With HSE, we obtain for triclinic Mg(AsF6)2 (magnesium hexafluoroarsenate) (P-1) an electronic permittivity of 2.02, a refractive index of 1.42, a birefringence of 0.002, a reflectance below the gap of 0.030 and an electronic polarisability of 10.6 Å³ per formula unit.
Calculations on MgZn3Te4 (I-42m) with r2SCAN and r2SCAN+rVV10 yield an electronic permittivity of 6.99, an ionic permittivity of 2.51, a refractive index of 2.64, a birefringence of 0.003, a reflectance below the gap of 0.204 and an electronic polarisability of 37.4 Å³ per formula unit.
Calculations on Tm(SeO3)Cl (Pnma) with HSE yield an electronic permittivity of 3.08, a refractive index of 1.75, a birefringence of 0.087, a reflectance below the gap of 0.075 and an electronic polarisability of 10.5 Å³ per formula unit.
With HSE, we obtain for triclinic Co3Fe4P6O24 (P-1) an electronic permittivity of 3.48, a refractive index of 1.87, a birefringence of 0.060, a reflectance below the gap of 0.091 and an electronic polarisability of 44.3 Å³ per formula unit.
With HSE, we obtain for tetragonal silicon(IV) sulfide an electronic permittivity of 4.70, a refractive index of 2.17, a birefringence of 0.019, a reflectance below the gap of 0.136 and an electronic polarisability of 8.84 Å³ per formula unit.
With HSE, we obtain for orthorhombic lutetium manganese oxide (LuMn2O5) (Pbam) an electronic permittivity of 5.36, a refractive index of 2.32, a birefringence of 0.307, a reflectance below the gap of 0.158 and an electronic polarisability of 12.1 Å³ per formula unit.
Calculations on monoclinic yttrium copper iron oxide (Y2CuFeO6) (P21/c) with HSE yield an electronic permittivity of 7.55, a refractive index of 2.75, a birefringence of 0.176, a reflectance below the gap of 0.218 and an electronic polarisability of 18.0 Å³ per formula unit.
With HSE, we obtain for trigonal lanthanum aluminum molybdenum oxide (LaAlMoO6) (P312) an electronic permittivity of 4.20, a refractive index of 2.05, a birefringence of 0.063, a reflectance below the gap of 0.119 and an electronic polarisability of 14.1 Å³ per formula unit.
Calculations on monoclinic Al2Sr2SiO7 (P21) with HSE yield an electronic permittivity of 2.72, a refractive index of 1.65, a birefringence of 0.002, a reflectance below the gap of 0.060 and an electronic polarisability of 14.1 Å³ per formula unit.
Calculations on rhombohedral Sn3TeS8 (R-3m) with HSE yield an electronic permittivity of 7.87, a refractive index of 2.81, a birefringence of 0.827, a reflectance below the gap of 0.225 and an electronic polarisability of 47.3 Å³ per formula unit.
With r2SCAN+U and HSE06, we obtain for Y2MnF8 (C2/m) an electronic permittivity of 2.48, an ionic permittivity of 10.1, a refractive index of 1.58, a birefringence of 0.050, a reflectance below the gap of 0.050 and an electronic polarisability of 10.2 Å³ per formula unit.
Calculations on tetragonal NaBH4 (sodium tetrahydroborate) (P42/nmc) with r²SCAN yield an electronic permittivity of 2.47, an ionic permittivity of 4.26, a refractive index of 1.57, a birefringence of 0.018, a reflectance below the gap of 0.049 and an electronic polarisability of 4.20 Å³ per formula unit. In experiments on NaBH4 (Fm-3m), the refractive index is 1.542 (at 589 nm, 298 K).